initially bare MgO(100), after replacing 0.7 O per nm² by S, reaction O(surface) + 1/2 S2(g) → S(surface) + 1/2 O2(g), 1.41 nm² cell | r2SCAN+rVV10 (remark: not checked against measurements) | integral reaction energy at this coverage, averaged from zero coverage 1.82 eV
atomic N adsorbed on Ru(0001) precovered with 1.3 dmpd per nm², 1.59 nm² cell, dmpd: 2,4-dimethylpentadienyl | rev-vdW-DF2 | q_Bader(ads) -0.89 e | ΔWF on adsorption 0.03 eV | top harmonic vibrational frequency of the adsorbed species 540 cm^-1
diamond cubic Si [Fd-3m], interstitial B, charge -1 | PBEsol (remark: rough, as its electronic state depends on the k-points; sensitive to a small gap between the defect's levels) | bond-stretching force constant k between B and its nearest Si neighbor 10.2 eV/Å² | bond-stretching force constant between boron and its 2nd closest silicon atom 9.5 eV/Å² | B–Si bond-stretching force constant k (3rd–4th closest Si atoms) 5.5 eV/Å²
the gas-phase abstraction Ru(cod)(CO)3 + O → Ru(cyclo[CH2CH2CHCHCH2CHCHCH])(CO)3 + OH, cod: 1,5-cyclooctadiene | ωB97M-V//ωB97X-D3(BJ) (remark: this method missed its lab check on transition metals' reaction enthalpies) | reaction enthalpy ΔH_r (298 K) -77.0 kJ mol⁻¹ | ΔG of reaction at 100 °C and 1 bar -88.8 kJ mol⁻¹ | ΔG of reaction at 200 °C and 1 bar -92.0 kJ mol⁻¹ | ΔG of reaction at 300 °C and 1 bar -95.4 kJ mol⁻¹ | ΔG of reaction at 400 °C and 1 bar -98.7 kJ mol⁻¹
α-Al2O3, P-on-O substitution, charge 0, C2 symmetry, atom: the defect's P, with 4 Al as neighbours | RPBE at r2SCAN's lattice | Einstein wavenumber ν̃_E in the stiffest direction with the remaining atoms held fixed 594 cm^-1
wurtzite ZnO [#186], Ga–Ag defect pair (Ga_{Zn}–Ag_{Zn}), charge +1, spin 1/2, about C1 symmetry, nucleus: Zn with 4 O at 1.96 to 1.99 Å, 3.07 Å from the atom with the most spin | DD-PBE0 on HSE06 geometries (remark: the isotropic part lacks core polarization) | a_iso(⁶⁷Zn) -5.59 MHz | axial component (A∥ − A_iso)/2 of the ⁶⁷Zn hyperfine tensor 0.81 MHz
TaN [P-62m], interstitial P, another low site, P takes a site of N and pushes that atom out, P next to 5 Ta and 3 N, host N displaced off the lattice sites, 0.19 Å from the nearest ideal N site | r2SCAN | energy quantum of the softest of the three localised phosphorus vibrations with the host held fixed 54 meV | P LVM energy (middle of 3 modes, fixed host) 62 meV | highest P vibrational frequency ħω in the rigid-lattice approximation 67 meV
BHF(ads) on Ir(100) | r2SCAN+rVV10//rev-vdW-DF2 (remark: the same calculation in rev-vdW-DF2 missed its lab check; some starts fell apart, so it may be short-lived) | energy of formation from BH3(g), HF(g) and H2(g) -2.79 eV
C [#227], C–Al defect pair (C_{i}–Al_{C}), charge 0, spin 1/2, about C1 symmetry, nucleus: C with 4 C at 1.33 to 1.48 Å, part of the defect, 1.33 Å from the atom with the most spin | DD-PBE0 on HSE06 geometries | ¹³C Fermi contact term a -21.7 MHz | b(¹³C) (where A∥ = a + 2b) -2.99 MHz | ∫(ρ↑ − ρ↓) dV over the atom's Voronoi cell 0.008 electrons
V at the Σ11 (113)[1-10] symmetric tilt grain boundary in fcc Rh, one solute atom per 0.84 nm² | PBEsol (remark: the same calculation in r2SCAN missed its lab check) | solute segregation energy to the lowest-energy site from a substitutional site in bulk Rh (negative if bound) -0.04 eV
gaseous HfCl(NH2)2, name: diamidochlorohafnium | binary-encounter-Bethe (BEB) theory on G0W0 levels//ωB97X-D3(BJ) (remark: not checked against measurements) | total electron ionization cross section at 8 eV 0.337 Å² | total electron ionization cross section at 10 eV 0.753 Å² | total electron ionization cross section at 12 eV 1.61 Å² | total electron ionization cross section at 15 eV 3.69 Å² | total electron ionization cross section at 20 eV 6.95 Å² | total electron ionization cross section at 30 eV 11.0 Å²
thermal ALD of RuAl on Al/Ru-terminated RuAl(110) from Ru(acac)3, then AlH3(N(CH3)3), doses: 10 Pa for 2 s then 100 Pa for 10 s, with 5 s purges, acac: acetylacetonate | a mean-field microkinetic model on r2SCAN+rVV10//rev-vdW-DF2 (worse than guessing on published processes) (remark: this model missed its lab check; the precursor already loosens a ligand as it lands; the model has no sink for the precursor's carbon, so any that stays limits growth; the slab's lower magnetic state isn't used; the cycles deposit an excess of the co-reactant's metal, off the film's composition, with solid C favoured; the co-reactant alone keeps depositing its own metal) | net growth per cycle (GPC) of Al at 400 °C 1.1e+07 atoms/nm² | net growth per cycle (GPC) of Ru at 400 °C 0.71 atoms/nm²
otherwise clean Si(001)-2×1 with rebonded SB steps, reaction Br* + H* → HBr(g) (recombinative desorption) at the two atoms of the upper terrace's last dimer (Si-Br and Ge-H), 4.73 nm² cell | r2SCAN+rVV10 (remark: not checked against measurements; a structure isn't fully relaxed; the steps were kept buckled, though a level form with spins is lower in some methods) | reaction energy ΔE before by-product desorption, products adsorbed 2.38 eV
zinc-blende InSb, Be-on-In substitution | r2SCAN+rVV10 with HSE06 band edges (remark: this method missed its lab check) | maximum stable charge state 0.00 e | minimum stable charge state -1 e
baddeleyite-type HfO2, La–C defect pair (La_{Hf}–C_{O}), C1-symmetric defect at the 3-fold O site, q = +3 | PBEsol at r2SCAN's lattice | average distance between the defect C atom and 2 neighboring O atoms 1.316 angstrom
the gas-phase ion-pair formation e⁻ + SH(NMe2) → SH⁻ + NMe2⁺ (rearranged) + e⁻ | ωB97M-V//ωB97X-D3(BJ) (remark: not checked against measurements) | 0 K thermochemical threshold energy 6.03 eV
Ge(111), with one H on each top Ge atom, etch step (*Ge)SiH(OH)2 → *GeH + Si(OH)2(g) (Si(OH)2 leaving), 1.25 nm² cell | transition-state theory on r2SCAN+rVV10 (remark: this method missed its lab check on barriers; the group first parts from its back bond) | log10 of the barrier-crossing rate constant in s⁻¹ at 25 °C -23.7 | log10 of the barrier-crossing rate constant in s⁻¹ at 250 °C -7.9 | log10 of the barrier-crossing rate constant in s⁻¹ at 600 °C 0.5
reaction Co(iPr-amd)2* → Co(iPr-amd)* + iPr-amd* on Si-terminated CoSi2(111) precovered with 0.7 iPr-amd per nm², 1.49 nm² cell, iPr-amd: N,N'-diisopropylacetamidinate | harmonic transition-state theory on RPBE//rev-vdW-DF2 (remark: a lower path may have been missed; only an estimate, as no saddle converged; may be too fast, as any rise to the separated fragments isn't counted; may be bound too weakly, as this method favours another spin; the reactant is unbound in this method, so this means little) | base-10 logarithm of the forward reaction rate constant in s⁻¹ at 200 °C -0.9 | base-10 logarithm of the forward reaction rate constant in s⁻¹ at 300 °C 1.7 | base-10 logarithm of the forward reaction rate constant in s⁻¹ at 400 °C 3.6
aqueous cleavage of the B-O bond of BF2-OSi(OH)3 (a cluster model of borosilicate glass) by HF with H3PO4, 1 M pre-complexed etchant, +3 explicit H2O, associative route | LC-ωPBE-D3(BJ)/SMD//B3LYP-D4 (remark: this method missed its lab check) | ΔG of the reactant complex vs. separated reactants (25 °C) 17.1 kJ mol⁻¹ | Gibbs free energy of the first intermediate (adduct) relative to the separated reactants at 25 °C -44.5 kJ mol⁻¹ | relative Gibbs energy of the adduct INT2 (25 °C, separated reactants as zero) -26.5 kJ mol⁻¹ | Gibbs free energy of the product complex relative to the separated reactants at 25 °C -34.7 kJ mol⁻¹
polar Pca2₁ phase of Hf0.75Zr0.25O2 with 6.25 cat.% Ca and compensating vacancies on 3.12% of O sites, zero stress, one Hf23Zr7Ca2O62 special quasirandom structure (SQS) | r2SCAN+rVV10 | O effective coordination number 3.4 | mean bond length of oxygen atoms 2.132 angstrom
Cu [#225], random distribution of Zn on the Cu sublattice, N_defects/N_sites = 12.0/100 | r2SCAN on PBEsol geometries | electronic density of states at the Fermi energy, N(E_F) 0.27 states/(eV atom)
single Fe atom adsorbed on Re(0001) | r2SCAN+rVV10 (remark: this method missed its lab check on barriers) | hopping barrier along the easiest diffusion direction 0.203 eV
O vacancy with Mg in place of Hf beside it near the interface of monoclinic HfO2(001) on amorphous SiO2, 0.2 Å from interface 1 in m-HfO2 | TASK (remark: one site in one model; the defect moves or rebonds away from this site; a nearby site is lower; a lower state of another sort isn't counted; involves a charge at which the stack's own anions bond to each other; the same calculation in HSE06 missed its lab check) | thermodynamic transition level ε(+2/0) referenced to the valence band maximum of monoclinic HfO2 1.53 eV
reaction Ni(PF3)4(g) + SiH3Cl(g) → NiSi(s) + 4 PF3(g) + H2(g) + HCl(g) | rev-vdW-DF2 (remark: this method missed its lab check, putting depositions too far uphill) | ΔE_rxn (electronic) 1.45 eV | Gibbs reaction energy at 200 °C, all gases at 1 bar each -1.64 eV | Gibbs reaction energy at 300 °C, all gases at 1 bar each -2.21 eV | Gibbs reaction energy at 400 °C, all gases at 1 bar each -2.79 eV